First-principles data

(Y, Nb) co-doped monoclinic ZrO<sub>2</sub> (P21/c) with 6.25% Y and 6.25% Nb on the cation sites, stress-free, one quasi-random Zr28Y2Nb2O64 cell | r²SCAN+rVV10 (remark: not checked against measurements) | energy relative to the polar o-phase (Pca2_1) -27.4 meV per formula unit
a proton bound to O at the 180° domain wall on (11-20) in R3c LiTaO3, the Y wall, charge +1, defect at (0.625, 0.875, 0.25) of the non-polar parent's rhombohedral cell, one defect per 81 Å² of wall | r²SCAN+rVV10 (remark: not checked against measurements; the defect changes its form as the wall passes; uncorrected for its images' field, which can attract the wall) | E<sub>bind</sub> (defect–wall, positive when attractive) 0.132 eV | absolute value of the defect energy difference between the two domains 0.002 eV
amorphous oxide with a metal composition of In:Ga:Zn = 2:1:2, Zn atom (bonded to 4 O at 1.91 to 2.19 Å), defect-free, quenched sample 3 | LAK on r²SCAN geometries (remark: such values missed their lab check; a learned potential made the glass) | ⁶⁷Zn NQCC (C_Q) 34.5 MHz
vitreous TiO<sub>2</sub>, one He atom, at one cell's lowest site, centred 2.41 Å from the nearest atom of the undisturbed glass, closest contact He to O 2.46 Å, at rest | r²SCAN+rVV10 (remark: a learned potential made the glass) | guest harm. vib. freq. (highest, glass fixed) 320 1/cm | harmonic wavenumber ν̃ of the 2nd highest guest mode in a rigid glass matrix 270 1/cm | 3rd highest harmonic eigenfrequency of the guest with the glass immobilised 210 1/cm